Computed values

We ran GGA-PBEsol on La5P4Sb (space group C2/m) (remark: doubtful: the average over energy may be far from the value at the Fermi level itself, and can even change the other way) and found that its electronic DOS in a window of about ±0.2 eV centered on the Fermi energy is 0.168 states/eV per atom.

We ran GGA-PBEsol on Mg2CoZn3 (space group R-3m) (+1.2% shear strain between [11-20] and [1-100]) and found that its electronic DOS in a window of about ±0.2 eV centered on the Fermi energy is 0.508 states/eV per atom, its E$_{strain}$ is 0.370 meV per atom and its shearing stress is 0.662 GPa.

We ran WC on ScTaRuIn (space group P4mm) and found that its electronic DOS in a window of about ±0.2 eV centered on the Fermi energy is 0.809 states/eV per atom and its avg. Fermi velocity v$_{F}$ is 2.212 10⁵ m/s.

When V$_{3}$Mn$_{4}$Si (space group R$\bar{3}$m) (uniaxial strain ∥ [1$\bar{1}$00]: -1%) is calculated with GGA-PBEsol, the electronic DOS in a window of about ±0.2 eV centered on the Fermi energy is 0.599 states/eV per atom, the near-E$_{F}$ spin polarization is -39.89 %, the highest spin magnetic moment among all atomic sites is 0.514 μ_B, the E$_{strain}$ is 1.182 meV per atom and the applied uniaxial stress (σ > 0 for tension) is -3.373 GPa.

We ran GGA-PBEsol on UCu$_{2}$Sn$_{2}$ (space group P4/nmm) and found that its electronic DOS in a window of about ±0.2 eV centered on the Fermi energy is 1.897 states/eV per atom, its near-E$_{F}$ spin polarization is 78.73 % and its highest spin magnetic moment among all atomic sites is 2.379 μ_B.

We ran HSE06 hybrid DFT on TaNb$_{3}$B$_{4}$ (space group Pm$\bar{3}$m) (uniaxial strain ∥ [110]: +0.8%) and found that its electronic DOS in a window of about ±0.2 eV centered on the Fermi energy is 0.140 states/eV per atom, its E$_{strain}$ is 0.874 meV per atom and its applied uniaxial stress (σ > 0 for tension) is 2.931 GPa.

When BeCu$_{3}$S$_{4}$ (space group P$\bar{4}$3m) is calculated with r2SCAN+D3(BJ), the electronic DOS in a window of about ±0.2 eV centered on the Fermi energy is 0.522 states/eV per atom.

We ran LDA+SOC on Co3Ir2Si5 (space group P4/mmm) and found that its electronic DOS in a window of about ±0.2 eV centered on the Fermi energy is 0.721 states/eV per atom, its highest spin magnetic moment among all atomic sites is 0.178 μ_B and its largest magnitude of the atomic orbital moment μ$_{L}$ is 0.005 μ_B.

We ran r2SCAN meta-GGA on Ir$_{3}$Pt$_{4}$ (space group Imm2) (keeping the Ir$_{3}$Co$_{4}$ lattice) and found that its electronic DOS in a window of about ±0.2 eV centered on the Fermi energy is 1.026 states/eV per atom.

We ran r2SCAN meta-GGA on MnP-type RhAs and found that its electronic DOS in a window of about ±0.2 eV centered on the Fermi energy is 0.435 states/eV per atom.

When TiWMoCo (space group Imm2) is calculated with HSE06 hybrid DFT, the electronic DOS in a window of about ±0.2 eV centered on the Fermi energy is 0.564 states/eV per atom, the near-E$_{F}$ spin polarization is 28.21 % and the highest spin magnetic moment among all atomic sites is 1.938 μ_B.

When CoNi$_{2}$Si$_{2}$ (space group I4/mmm) (keeping the WNi$_{2}$Si$_{2}$ lattice) is calculated with WC, the electronic DOS in a window of about ±0.2 eV centered on the Fermi energy is 0.749 states/eV per atom, the near-E$_{F}$ spin polarization is -8.47 % and the highest spin magnetic moment among all atomic sites is 0.834 μ_B.

We ran r2SCAN+rVV10 on NaAuTe$_{2}$ (space group C2/m) and found that its electronic DOS in a window of about ±0.2 eV centered on the Fermi energy is 0.161 states/eV per atom and its avg. Fermi velocity v$_{F}$ is 8.469 10⁵ m/s.

When Ta$_{2}$GaC MAX phase (-2% biaxial strain parallel to (0001)) is calculated with GGA-PBEsol, the electronic DOS in a window of about ±0.2 eV centered on the Fermi energy is 0.349 states/eV per atom, the E$_{strain}$ is 11.49 meV per atom and the ⟨σ$_{∥}$⟩ (tension positive) is -6.973 GPa.

We ran DFT-LDA on VMnCoPt (space group Pmmm) and found that its electronic DOS in a window of about ±0.2 eV centered on the Fermi energy is 0.652 states/eV per atom, its avg. Fermi velocity v$_{F}$ is 3.940 10⁵ m/s, its near-E$_{F}$ spin polarization is -8.55 %, its highest spin magnetic moment among all atomic sites is 1.574 μ_B, its magnetocrystalline anisotropy per atom (positive favours an easy axis over an easy plane) is -0.162 meV per atom and its magnetocrystalline anisotropy energy density (positive for an easy axis) is -2.216 MJ/m³.

We ran r2SCAN meta-GGA on orthorhombic Ag$_{3}$Sn (+2% biaxial (100) strain at constant perpendicular cell length) and found that its electronic DOS in a window of about ±0.2 eV centered on the Fermi energy is 0.285 states/eV per atom, its E$_{strain}$ is 8.520 meV per atom and its ⟨σ$_{∥}$⟩ (tension positive) is 3.342 GPa.